DFT results

Compound & Space group & System & Theory & Remark & Result & observed \\
\hline
(11-20)-oriented VSn$_2$ surface & P6$_4$22 & 11.3 Å film & PBEsol & doubtful & mean nearest-neighbour (NN) spacing 2.795 Å; slab thickness d between the centres of the outermost atoms 10.73 Å; minimum interatomic distance 2.689 Å & - \\
FePSe & P2$_1$/c & - & HSE06 & - & a-axis length 5.651 Å; unit-cell parameter b 5.680 Å; c 5.721 Å; D$_{calc}$ 6.500 g/cm³; mean nearest-neighbour (NN) spacing 2.277 Å; interaxial angle β in the conventional cell 112.7 deg & density 6.2 g/cm³ (arsenopyrite type, 298 K, X-ray density) \\
TiPt & P4/mmm & neutral Ti-on-Pt antisite, 32-atom cell, Ti-rich & PBEsol & - & E$_{form}$ -0.15 eV & - \\
Hf2IrPd & C2/m & (001) surface, 6.6 Å film & PBEsol & - & WF 4.54 eV & - \\
Ga$_2$Al$_2$PAs$_3$ & Amm2 & neutral aluminum vacancy defect (next to 4 As), 32-atom cell, from the pure elements & r2SCAN & - & E$_{form}$ 4.29 eV & - \\
K2BC3N3 & Fdd2 & - & r2SCAN & - & average volume per atom 17.8 Å^3/atom & - \\
Ta$_2$VRu$_5$ & Pbam & neutral vanadium vacancy defect, 32-atom cell & LDA & - & N(E) within ~0.4 eV of E$_F$ 0.698 states/eV per atom & - \\
(010)-oriented TiVO$_4$ surface & P2$_1$/m & 5.5 Å film & HSE06 & - & mean nearest-neighbour (NN) spacing 1.776 Å; slab thickness d between the centres of the outermost atoms 4.927 Å; minimum interatomic distance 1.747 Å & - \\